{"compound": "La on Hf's site in a stack of monoclinic HfO2(010) between TiN(001) electrodes with 7.5 more O per nm²", "system": "10.8 Å from the electrode's outer plane at interface 2, in the monoclinic HfO2, at a site bonded to 7 O, 9.4×10¹³ per cm²", "method": "HSE06", "remark": "one site in one model; far spins add noise; a hybrid's energy for a metal is a doubtful reference; not checked against measurements", "defect formation energy with EF fixed at the electrode's Fermi level and bulk dhcp La and hcp Hf as reservoirs [eV]": 1.72}